Computed values

compound  symmetry  case  functional  surface energy σ [J m-2]
ZrTaP  Pnma, No. 62  (210) facet  r²SCAN+rVV10  2.3
CaVSi2O6  C2/c  (110) surface  r²SCAN+U  1.2